Calculated properties

Within optB88-vdW//rev-vdW-DF2, decomposition of adsorbed RhH(PF3)4 to adsorbed RhH(PF3)3 and adsorbed PF3 on the Rh(111) surface (remark: the same calculation in rev-vdW-DF2 missed its lab check; no saddle was found on the path) is found to have an energy of the proposed path's top relative to the gas-phase reactant of -1.31 eV.

the reaction SiH3N(C(CH3)(NCH3))(CH3)* → SiH2N(C(CH3)(NCH3))(CH3)* + H* on Ru(0001) was studied in rev-vdW-DF2 (remark: this method missed its lab check; it probably has a faster way to split; no saddle, as the path falls straight to the products; a reactant or product has no intact minimum), where its energy of the proposed path's top relative to the gas-phase reactant equals -3.40 eV.

AlHF2* → AlF2* + H* on Ir(111) was studied in r²SCAN+rVV10//rev-vdW-DF2 (remark: the same calculation in rev-vdW-DF2 missed its lab check; no saddle was found on the path), where its energy of the proposed path's top relative to the gas-phase reactant equals -2.89 eV.

Within RPBE//rev-vdW-DF2, SiH2Cl2* → SiHCl2* + H* on Ni(111) (remark: it probably has a faster way to split; no saddle, as the path falls straight to the products; a reactant or product has no intact minimum) is found to have an energy of the proposed path's top relative to the gas-phase reactant of -0.30 eV.

Within rev-vdW-DF2, the surface reaction SiH2Cl2(ad) → SiH2Cl(ad) + Cl(ad) on the Si termination of C54-TiSi2(111) in the presence of 17.6 preadsorbed Ti atoms per nm² (1.36 nm² cell) (remark: this method missed its lab check on clean surfaces' barriers; the program warned about an electronic state; no saddle, as the path falls straight to the products; a reactant or product has no intact minimum; further bonds break past the saddle) is found to have an energy of the proposed path's top relative to the gas-phase reactant of -0.57 eV.

Within rev-vdW-DF2, the elementary step MoF6* → MoF5* + F* on F-covered Mo(110) with 7.1 preadsorbed F atoms per nm² (1.12 nm² cell) (remark: this method missed its lab check on clean surfaces' barriers; the layer rearranges into a higher form than its reference, and a lower one may exist; no saddle, as the path falls straight to the products; further bonds break past the saddle; the top lies below the separated reactants or products) is found to have an energy of the proposed path's top relative to the gas-phase reactant of -1.91 eV.

the reaction Ni(iPr-amd)2* → Ni(iPr-amd)* + iPr-amd* on Al/Ni-terminated NiAl(110) precovered with 0.6 iPr-amd per nm² (1.64 nm² cell, iPr-amd: N,N'-diisopropylacetamidinate) was studied in RPBE//rev-vdW-DF2 (remark: the barrier may be far too high, as the top wasn't joined to the reactant; any barrier to entering the layer is left out; no saddle, as the path falls straight to the products), where its energy of the proposed path's top relative to the gas-phase reactant equals 3.09 eV.

Within RPBE//rev-vdW-DF2, decomposition of adsorbed Al(CH3)3 to adsorbed Al(CH3)2 and adsorbed CH3 on the Co(0001) surface (remark: it probably has a faster way to split; no saddle, as the path falls straight to the products; a reactant or product has no intact minimum) is found to have an energy of the proposed path's top relative to the gas-phase reactant of 0.05 eV.

the reaction Al(CH3CH(CH2)CH3)2(CH2CHCH2)* → Al(CH3CH(CH2)CH3)2* + CH2CHCH2* on Al/Co-terminated CoAl(110) was studied in rev-vdW-DF2 (remark: this method missed its lab check; no saddle, as the path falls straight to the products), where its energy of the proposed path's top relative to the gas-phase reactant equals -3.08 eV.

Within RPBE//rev-vdW-DF2, the reaction CuCl* → Cu* + Cl* on Al-terminated θ-CuAl2(001) precovered with 4.1 CH3 per nm² (1.46 nm² cell) (remark: the surface itself rearranges; no saddle, as the path falls straight to the products) is found to have an energy of the proposed path's top relative to the gas-phase reactant of -2.48 eV.

Cl–H bond scission of HCl* to Cl* + H* over the Hf/N termination of HfN(100) was studied in rev-vdW-DF2 (remark: this method missed its lab check; probably too high; no saddle, as the path falls straight to the products; a reactant or product has no intact minimum), where its energy of the proposed path's top relative to the gas-phase reactant equals -0.43 eV.

the reaction Al(CH3)2(Cp)* → Al(CH3)(Cp)* + CH3* on Al-terminated Al3Ti(110) was studied in RPBE//rev-vdW-DF2 (remark: no saddle was found on the path; a reactant or product has no intact minimum), where its energy of the proposed path's top relative to the gas-phase reactant equals 0.12 eV.

Zn(C2H5)F* → Zn(C2H5)* + F* on W(110) was studied in rev-vdW-DF2 (remark: this method missed its lab check; no saddle, as the path falls straight to the products; the top lies below the separated reactants or products), where its energy of the proposed path's top relative to the gas-phase reactant equals -2.10 eV.

Within RPBE//rev-vdW-DF2, the reaction Ti(N(CH3)2)3(Cp)* → Ti(N(CH3)2)3* + (Cp)* on Al-terminated γ-TiAl(110) (remark: no saddle, and the path may rise further) is found to have an energy of the proposed path's top relative to the gas-phase reactant of 1.44 eV.

the reaction I2* → 2 I* on N-terminated ε-TaN(10-11) was studied in optB88-vdW//rev-vdW-DF2 (remark: the same calculation in rev-vdW-DF2 missed its lab check; no saddle, as the path falls straight to the products; a reactant or product has no intact minimum), where its energy of the proposed path's top relative to the gas-phase reactant equals -2.66 eV.